Computed values

r²SCAN ΔSCF on r²SCAN+rVV10 geometries run on hydroxylated hexagonal La2O3(0001), with 10.0 OH per nm², Cl atom (in Cl5Si2; bonded to Si; accepting an H bond from O; one of 4 alike) of the adsorbed product of the step O-H* + Si2Cl6 → O-Si(SiCl3)Cl2* + HCl (SiCl3 = trichlorosilyl), coverage 0.83 per nm² (remark: not checked against measurements; one of several forms of this termination; the surface is metastable, as it has a lower form; the product may have lower forms) finished: initial-state contribution to the chlorine 2p3/2 chemical shift from chlorine bonded to silicon in Si2Cl6 vapour = -2.30 eV
r²SCAN ΔSCF on r²SCAN+rVV10 geometries run on F-terminated monoclinic HfO2(001) (7.6 bridging F/nm²), Cl atom (in ClF2; bonded to 2 F, and to O of the surface) of reacted ClF3 (split into ClF2 (on O) and F (on Hf)), adsorbate coverage of 0.95 per nm² (remark: not checked against measurements; one of several forms of this termination; the surface is metastable, as it has a lower form; other products may be lower) finished: Cl 2p3/2 binding-energy shift excluding final-state relaxation, relative to Cl coordinated to 3 F in gaseous ClF3 = -0.32 eV